{"formula": "La2WO6", "sg": "Pmn21", "case": "F on O's site, site 2a at 0 0.01 0.54", "xc": "r2SCAN with HSE06 band edges", "remark": "further charges may be stable", "number of unpaired electrons in the +1 charge state": 0.00, "number of unpaired electrons in the 0 charge state": 1}
{"formula": "ordered Hf₀.₅Zr₀.₅O₂", "sg": "Pc, monoclinic", "case": "pair made of an Y atom occupying a Hf lattice site and an Y atom occupying a Hf lattice site (Y_Hf–Y_Hf), alloy with ordered site occupancy", "xc": "HSE06", "remark": "the host may rearrange around Y_Hf–Y_Hf(+2); the host may rearrange around Y_Hf–Y_Hf(+1)", "(+2/+1) level relative to the valence band maximum [eV]": 0.48, "(+2/+1) level's depth below the conduction band minimum [eV]": 5.10}
{"formula": "SrPd₂Al₉", "sg": "I4₁/amd, tetragonal", "case": "(101) slab, top layer half a layer of Pd, then 2 Al", "xc": "r2SCAN", "mean of the two principal surface stresses (tension positive) [N/m]": 1.3}
{"formula": "Mg₀.₅Cu₀.₅WO₄", "sg": "P2/c, monoclinic", "case": "random solid solution", "xc": "r2SCAN", "E_f [eV/atom]": -2.22}
{"formula": "alpha-quartz silicon dioxide", "case": "pair made of a Mg atom occupying a Si lattice site and a Mg atom occupying a Si lattice site (Mg_Si–Mg_Si)", "xc": "HSE06", "remark": "Mg_Si–Mg_Si(-3) may not be converged; Mg_Si–Mg_Si(-4) may not be converged; Mg_Si–Mg_Si can rearrange into a lower defect", "(-3/-4) level relative to the valence band maximum [eV]": 5.19, "(-3/-4) level's depth below the conduction band minimum [eV]": 2.59}
{"formula": "ScPtZn", "sg": "Cmcm, orthorhombic", "case": "(010) slab, top layer half a layer of Zn, then Pt", "xc": "r2SCAN", "surface energy γ [J m-2]": 1.51}
{"formula": "SrFeTeO6", "sg": "C2", "xc": "r2SCAN+U", "saturation magnetization [T]": 0.38}
{"formula": "Se2S", "sg": "C2", "case": "(100) surface, ending in Se over S, from the bulk band edges", "xc": "r2SCAN+rVV10", "ionization potential (IP) [eV]": 5.30}